Calculations on anatase TiO2 with 1 Sn for Ti in 8 formula units ((001) film at -2% biaxial strain, space group P-42m, the ideal anatase cell's axes a ≤ b) with r2SCAN+rVV10 (remark: this method missed its lab check; its symmetry isn't settled; r2SCAN+rVV10 missed a lab check of how strain shifts anatase's soft mode) yield a soft TO mode frequency for E ∥ a of 267 cm-1, a soft-mode frequency (E ∥ b) of 267 cm-1, a soft-mode frequency along the c axis of 306 cm-1, a Δε_soft/ε_ion along a of 0.53, a b-axis soft-mode contribution normalized to the b-axis ionic dielectric constant of 0.53 and a soft-mode fraction of the ionic dielectric tensor component ε_ion,cc of 0.39.

With r2SCAN+rVV10, we obtain for anatase TiO2 with 1 C for Ti in 8 formula units (stress-free, space group P1, the ideal anatase cell's axes a ≤ b) (remark: this method missed its lab check; the cell is polar, so this may be a frozen ferroelectric's response) a soft TO mode frequency for E ∥ a of 242 cm-1, a soft-mode frequency (E ∥ b) of 136 cm-1, a soft-mode frequency along the c axis of 284 cm-1, a Δε_soft/ε_ion along a of 0.11, a b-axis soft-mode contribution normalized to the b-axis ionic dielectric constant of 0.14 and a soft-mode fraction of the ionic dielectric tensor component ε_ion,cc of 0.23.

Calculations on rutile TiO2 with 1 Zr for Ti in 8 formula units ((110) film clamped to the lattice of RuO2, space group P1, the ideal rutile cell's axes a ≤ b) with r2SCAN+rVV10 (remark: this method missed its lab check; functionals give different space groups; for one orientation of the dopants; the cell is polar, so this may be a frozen ferroelectric's response; r2SCAN+rVV10 missed a lab check of how strain shifts anatase's soft mode; undoped rutile TiO2 comes out much too soft) yield a soft TO mode frequency for E ∥ a of 66 cm-1, a soft-mode frequency (E ∥ b) of 26 cm-1, a soft-mode frequency along the c axis of 26 cm-1, a Δε_soft/ε_ion along a of 0.14, a b-axis soft-mode contribution normalized to the b-axis ionic dielectric constant of 0.29 and a soft-mode fraction of the ionic dielectric tensor component ε_ion,cc of 0.66.

With r2SCAN+rVV10, we obtain for a rutile cell of 8 TiO2 formula units with 2 Ti replaced with Y and 1 O atom removed (lowest arrangement found, (110) film clamped to the lattice of SnO2, space group Imm2, the ideal rutile cell's axes a ≤ b) (remark: this method missed its lab check; for one orientation of the dopants; r2SCAN+rVV10 missed a lab check of how strain shifts anatase's soft mode; undoped rutile TiO2 comes out much too soft) a soft TO mode frequency for E ∥ a of 85 cm-1, a soft-mode frequency (E ∥ b) of 85 cm-1, a soft-mode frequency along the c axis of 84 cm-1, a Δε_soft/ε_ion along a of 0.13, a b-axis soft-mode contribution normalized to the b-axis ionic dielectric constant of 0.13 and a soft-mode fraction of the ionic dielectric tensor component ε_ion,cc of 0.23.

Calculations on rutile TiO2 with 2 Sc for Ti and 2 Cl for O in 8 formula units (lowest arrangement found, stress-free, space group Imma, the ideal rutile cell's axes a ≤ b) with r2SCAN+rVV10 (remark: this method missed its lab check; undoped rutile TiO2 comes out much too soft) yield a soft TO mode frequency for E ∥ a of 65 cm-1, a soft-mode frequency (E ∥ b) of 65 cm-1, a soft-mode frequency along the c axis of 68 cm-1, a Δε_soft/ε_ion along a of 0.20, a b-axis soft-mode contribution normalized to the b-axis ionic dielectric constant of 0.20 and a soft-mode fraction of the ionic dielectric tensor component ε_ion,cc of 0.11.

Calculations on a perovskite SrTiO3 supercell of 8 formula units with 1 Sr replaced by Bi and another 1 by Li (lowest arrangement found, stress-free, space group Pmm2, pseudocubic axes a ≤ b ≤ c) with LDA (remark: the same calculation in r2SCAN+rVV10 missed its lab check; the cell is polar, so this may be a frozen ferroelectric's response; its symmetry isn't settled; omits the quantum motion that keeps real SrTiO3 non-polar) yield a soft TO mode frequency for E ∥ a of -9 cm-1, a soft-mode frequency (E ∥ b) of 64 cm-1, a soft-mode frequency along the c axis of 39 cm-1, a Δε_soft/ε_ion along a of 0.92, a b-axis soft-mode contribution normalized to the b-axis ionic dielectric constant of 0.16 and a soft-mode fraction of the ionic dielectric tensor component ε_ion,cc of 0.50.

With r2SCAN+rVV10, we obtain for a (001) superlattice of rutile TiO2 and ZrO2 (1 and 1 cation planes in turn, stress-free, space group Cmc21, the ideal rutile cell's axes a ≤ b) (remark: this method missed its lab check; the cell is polar, so this may be a frozen ferroelectric's response; undoped rutile TiO2 comes out much too soft) a soft TO mode frequency for E ∥ a of 185 cm-1, a soft-mode frequency (E ∥ b) of 185 cm-1, a soft-mode frequency along the c axis of 42 cm-1, a Δε_soft/ε_ion along a of 0.41, a b-axis soft-mode contribution normalized to the b-axis ionic dielectric constant of 0.41 and a soft-mode fraction of the ionic dielectric tensor component ε_ion,cc of 0.31.

Calculations on Ruddlesden-Popper Sr2TiO4 ((001) film clamped to the lattice of SrRuO3, space group I4/mmm, the ideal Ruddlesden-Popper cell's axes a ≤ b) with LDA (remark: the same calculation in r2SCAN+rVV10 missed its lab check; r2SCAN+rVV10 missed a lab check of how strain shifts anatase's soft mode) yield a soft TO mode frequency for E ∥ a of 114 cm-1, a soft-mode frequency (E ∥ b) of 114 cm-1, a soft-mode frequency along the c axis of 224 cm-1, a Δε_soft/ε_ion along a of 0.84, a b-axis soft-mode contribution normalized to the b-axis ionic dielectric constant of 0.84 and a soft-mode fraction of the ionic dielectric tensor component ε_ion,cc of 0.31.

With LDA, we obtain for anatase TiO2:In,V (1 In and 1 V at Ti sites, 8-formula-unit cell) (lowest arrangement found, stress-free, space group Cmm2, the ideal anatase cell's axes a ≤ b) (remark: the same calculation in r2SCAN+rVV10 missed its lab check; the cell is polar, so this may be a frozen ferroelectric's response) a soft TO mode frequency for E ∥ a of 91 cm-1, a soft-mode frequency (E ∥ b) of 245 cm-1, a soft-mode frequency along the c axis of 349 cm-1, a Δε_soft/ε_ion along a of 0.42, a b-axis soft-mode contribution normalized to the b-axis ionic dielectric constant of 0.58 and a soft-mode fraction of the ionic dielectric tensor component ε_ion,cc of 0.23.

Calculations on perovskite SrTiO3 with 1 W for Ti and 1 Sr vacancy in 8 formula units (lowest arrangement found, stress-free, space group R3, pseudocubic axes a ≤ b ≤ c) with LDA (remark: the same calculation in r2SCAN+rVV10 missed its lab check; the cell is polar, so this may be a frozen ferroelectric's response; omits the quantum motion that keeps real SrTiO3 non-polar) yield a soft TO mode frequency for E ∥ a of 132 cm-1, a soft-mode frequency (E ∥ b) of 132 cm-1, a soft-mode frequency along the c axis of 132 cm-1, a Δε_soft/ε_ion along a of 0.14, a b-axis soft-mode contribution normalized to the b-axis ionic dielectric constant of 0.14 and a soft-mode fraction of the ionic dielectric tensor component ε_ion,cc of 0.14.

With PBEsol, we obtain for TiO2:Al,Ta (rutile, 1 Al_Ti + 1 Ta_Ti in 8 f.u.) (film orientation: (001), biaxial strain: 0%, space group: Cm, configuration: lowest in energy found, axes: ideal rutile cell with a ≤ b) (remark: the same calculation in r2SCAN+rVV10 missed its lab check; the cell is polar, so this may be a frozen ferroelectric's response; r2SCAN+rVV10 missed a lab check of how strain shifts anatase's soft mode; undoped rutile TiO2 comes out much too soft) a soft TO mode frequency for E ∥ a of 80 cm-1, a soft-mode frequency (E ∥ b) of 80 cm-1, a soft-mode frequency along the c axis of 111 cm-1, a Δε_soft/ε_ion along a of 0.13, a b-axis soft-mode contribution normalized to the b-axis ionic dielectric constant of 0.13 and a soft-mode fraction of the ionic dielectric tensor component ε_ion,cc of 0.17.

With LDA, we obtain for an anatase cell of 16 TiO2 units in which erbium replaces 2 of the titanium atoms and 1 oxygen atom is missing (lowest-energy config. found, stress = 0, SG Pm, ideal anatase axes a ≤ b) (remark: the same calculation in r2SCAN+rVV10 missed its lab check; the anatase cell is probably only metastable; functionals disagree on whether it's polar; the cell is polar, so this may be a frozen ferroelectric's response) a soft TO mode frequency for E ∥ a of 34 cm-1, a soft-mode frequency (E ∥ b) of 73 cm-1, a soft-mode frequency along the c axis of 311 cm-1, a Δε_soft/ε_ion along a of 0.62, a b-axis soft-mode contribution normalized to the b-axis ionic dielectric constant of 0.17 and a soft-mode fraction of the ionic dielectric tensor component ε_ion,cc of 0.13.